LaO3Y (R32, no. 155), neutral lanthanum antisite on the yttrium site, 40-atom simulation cell, with respect to the elemental phases; AM05 (remark: doubtful: it includes the strain energy of another functional's geometry); E_form: 0.41 eV